Calculated properties

Formula  Case  Theory  Remark  Result
Cl-covered Si(111)  reaction Si2H6(g) + Cl* → SiH3* + SiH3Cl(g) (exchange with a surface group; the two bonds swap partners) at a surface Si atom, 1.15 nm² cell  r2SCAN+rVV10  -  vibrational zero-point energy of the separated products relative to the separated reactants 0.04 eV
α-cristobalite SiO₂(101) surface with a single-silanol density of 4.9 nm⁻²  reaction O-Mo(NMe2)3* → O-MoH(NMe2)2* + MeN=CH2 (β-hydride elimination; following O-H* + Mo(NMe2)4 → O-Mo(NMe2)3* + HNMe2; the grafted Mo is bonded to one O of the surface), 1.63 nm² supercell  r2SCAN+rVV10  a structure isn't fully relaxed  ZPE contribution to the reaction energy, taken to the separated products -0.18 eV
2×1-reconstructed Si(001), otherwise H-terminated  reaction Cl* + H* → HCl(g) (recombinative desorption) at the two atoms of one dimer (Ge-Cl and Ge-H), 2.36 nm² supercell  r2SCAN+rVV10  -  ZPE contribution to the reaction energy, taken to the separated products -0.06 eV
OH-terminated α-Al₂O₃(0001) with a bridging-OH coverage of 15.3 per nm²  reaction O-H* + Mo(NtBu)2(NMe2)2 → O-Mo(NtBu)2(NMe2)* + HNMe2 (first ligand exchange), 1.37 nm² supercell  r2SCAN+rVV10  other bonds change too  zero-point vibrational contribution to the energy of reaction, from isolated reactants to isolated products 0.00 eV
GaAs (001) (clean, c(4x4) beta reconstruction)  reaction CBr4(g) → CBr3* + Br* (dissociative adsorption) at the two atoms of one dimer (bare As and bare As), dimer at the centre of its block, simulation cell of 1.28 nm²  r2SCAN+rVV10  -  zero-point vibrational energy (ZPVE) correction to the reaction energy of the product relative to the separated reactants 0.00 eV
amorphous Ta3N5  reaction Ta-N + H2O → Ta-OH + H-N of one molecule with one Ta-N bond, at one 1.91 Å bond picked as typical, with the attacked Ta bonded to 4 N, and the leaving N to 3 Ta at angles of 109° and 133° to the bond  r2SCAN+rVV10  a learned potential made the glass; other bonds change too; the molecule splits at another bond first; the attacked bond doesn't fully break  ZPE-corrected minus uncorrected reaction energy (both measured from the free gas and the empty glass) 0.12 eV
Cl-covered Mo(110) (0.9 Cl atoms per nm² on the terrace)  etch step *MoCl + *Cl → MoCl2(g) (the Mo is an adatom, and takes Cl from the terrace), 1.12 nm² supercell  r2SCAN+rVV10  the initial surface has a lower form; the open-shell product is less sure  ΔE_ZPE for the reaction to the separated products -0.04 eV
fluorinated β-Ga2O3(010), with 11.6 F per nm²  ligand transfer F* + Si(CH3)4 → CH3* + SiF(CH3)3, which hands CH3 to a top Ga atom (originally bonded to 3 F and 2 O), 1.37 nm² cell  r2SCAN+rVV10  the product has a lower form; the surface is metastable, as it has a lower form  difference in zero-point vibrational energy between the separated products and the separated reactants 0.01 eV
Cl-covered Nb(110) (0.8 Cl atoms per nm² on the terrace)  etch step *NbCl + *Cl → NbCl2(g) (the Nb is an adatom, and takes Cl from the terrace), 1.23 nm² supercell  r2SCAN+rVV10  the open-shell product is less sure  ΔE_ZPE for the reaction to the separated products -0.05 eV
non-crystalline Si₃N₄ with surface concentrations [NH₂] = 4.3 nm⁻² and [NH] = 4.3 nm⁻²  etch step (*N)2(*NH)Si(NH2) + HF(g) → (*N)2(*NH)SiF + NH3(g) (HF replacing NH2, with a neighbouring group of the surface as the proton's relay), Si center with Si-N distances of 1.71, 1.71, 1.81 and 1.85 Å before reaction, 1.71 Å bond cleaved, 1.16 nm² simulation cell  r2SCAN+rVV10  its edge-sharing tetrahedra may be unusually reactive; one patch of a glass that a learned potential made; one site of one small amorphous model; other bonds change too; the surface is metastable, as it has a lower form  vibrational zero-point energy of the separated products relative to that of the separated reactants 0.03 eV
otherwise pristine Si(001)-2×1 surface except for one P atom located just underneath the site  reaction Cl* + H* → HCl(g) (recombinative desorption) at the two atoms of one dimer (Si-Cl and Si-H), 2.36 nm² supercell  r2SCAN+rVV10  -  ZPE contribution to the reaction energy, taken to the separated products -0.09 eV
amorphous SiO₂ containing one OH for every six silicon atoms (simulated as Si₃₆O₇₅H₆)  reaction Si-OH + H2O → Si-OH + H2O of one molecule with one Si-OH bond, for cleavage of one typical Si–O bond of length 1.62 Å, Si center bound to 4 O, departing O bound to 1 H and 1 Si, Si–O–H angle 118°  r2SCAN+rVV10  the glass is a bond-switching model; an exchange, so it measures only a rearrangement of the glass  change in zero-point energy on reaction, from the free gas and the empty glass to the reacted glass and the free by-product 0.00 eV
fluorinated monoclinic ZrO₂(1̄11) surface at a F coverage of 18.0 nm⁻²  ligand transfer F* + HCl → Cl* + HF, which hands Cl to a top Zr atom (originally bonded to 5 F and 3 O), 1.33 nm² supercell  r2SCAN+rVV10  the ligand ends on another atom; the starting site has a lower form; the surface is metastable, as it has a lower form  difference in zero-point vibrational energy between the separated products and the separated reactants 0.04 eV
Ru(0001) with 1.0 Cl per nm² on its terrace  etch step *RuO2 + *Cl → RuO2Cl(g) (the Ru is an adatom, and takes Cl from the terrace), 1.01 nm² cell  r2SCAN+rVV10  the open-shell product is less sure  ΔE_ZPE for the reaction to the separated products -0.04 eV
clean Si(001)-2×1 with +3.0% in-plane biaxial strain  reaction Sn (adatom) + Si (top layer) → Sn (top layer) + Si (adatom) (an adatom's exchange into the top layer), 2.51 nm² supercell  r2SCAN+rVV10  -  difference in zero-point energy between products and reactants (products minus reactants) 0.00 eV
otherwise pristine Si(001)-2×1 surface except for one C atom located just underneath the site  reaction SiH2* → SiH* + H* (decomposition of an adsorbed fragment; the group's H moves to a surface Si atom that is two bonds from its site) bridging the two atoms of one dimer (Si and Si), 2.36 nm² supercell  r2SCAN+rVV10  -  difference in zero-point energy between products and reactants (products minus reactants) 0.00 eV